First-principles data

bare alpha-Al2O3 (0001), surface O atom (bonded to 3 Al, and to Al of the adsorbate; 0.2 Å below the adsorbate-free surface's top heavy atom; one of 3 alike) beside intact adsorbed AlMe2(OiPr), at a coverage of 0.73/nm² by r²SCAN on r²SCAN+rVV10 geometries (remark: at best metastable, as a reacted form is lower) → Bader effective charge of oxygen in the ground state -1.69 e, final-state Bader charge of O, including the core-hole charge -0.98 e, initial-state O 1s CLS range over like atoms (max − min) 0.09 eV
InGaZnO4 in P2/m, vacancy of Zn next to interstitial H, Ga and Zn ordered in rows, charge -1 by DFT (r2SCAN) → Bader atomic charge at a single O site (distance to defect centre: 1.4 Å) -1.33 e, Bader atomic charge at a single O site (distance to defect centre: 2.1 Å) -1.29 e, avg. Bader charge (2 O sites, 2.2 Å from defect center) -1.28 e, Bader atomic charge at a single O site (distance to defect centre: 3.0 Å) -1.29 e, avg. Bader charge (3 In sites, 3.2 Å from defect center) 1.94 e, avg. Bader charge (2 Zn sites, 3.3 Å from defect center) 1.33 e
amorphous SiO2 with 4.1 OH per nm², surface O atom (bonded to Si, and to Si of the adsorbate; 0.4 Å below the adsorbate-free surface's top heavy atom) beside the adsorbed product of the step O-H* + SiMe3Cl → O-SiMe3* + HCl, coverage 0.69 per nm² by r²SCAN on r²SCAN+rVV10 geometries (remark: one small patch, and a learned potential made the glass; the surface is metastable, as it has a lower form; the product may have lower forms) → Bader effective charge of oxygen in the ground state -1.63 e, final-state Bader charge of O, including the core-hole charge -0.90 e
clean (-111) face of ZrO2 in the monoclinic phase, surface O atom (bonded to 2 Zr, and to C of the adsorbate; level with the adsorbate-free surface's top heavy atom) beside intact adsorbed acetylacetone (enol), at a coverage of 0.75/nm² by r²SCAN on r²SCAN+rVV10 geometries (remark: at best metastable, as a reacted form is lower) → Bader effective charge of oxygen in the ground state -1.25 e, final-state Bader charge of O, including the core-hole charge -0.76 e
m-hafnium oxide, O-site Se (SeO), charge 0, on the O site with 3 Hf at 2.04 to 2.14 Å, atom: O with 4 Hf at 2.06 to 2.26 Å, 4.3 Å from the defect by DFT (r2SCAN) → ground-state partial charge on oxygen from Bader analysis -1.33 e, Bader charge difference Δq of O (defective minus pristine crystal) 0.02 e
zircon-type ZrSiO4, O vacancy defect (VO), charge +2, atom: O with 2 Si at 1.65 to 1.75 Å and 1 Zr at 2.33 Å, 4.2 Å from the defect by DFT (r2SCAN) → ground-state partial charge on oxygen from Bader analysis -1.61 e, Bader charge difference Δq of O (defective minus pristine crystal) -0.13 e
Si0.5Ge0.5(100) slab with one Si-bound OH and one Ge-bound H per dimer, alternating between the two sides of the row, O atom (in Cl2HMoO2; bonded to Mo; accepting an H bond from O) of reacted MoO2Cl2 (split into Cl2MoO (on Ge and H) and O (on Ge and Si)), at a coverage of 0.82/nm² by r²SCAN on r²SCAN+rVV10 geometries (remark: one random arrangement of the alloy; other products may be lower; less sure, as electrons probably drifted into a level that the hole pulls down) → final-state Bader charge of O, including the core-hole charge -0.53 e, core-hole-induced increase in the adsorbate's Bader electron count (overestimates CT) 0.50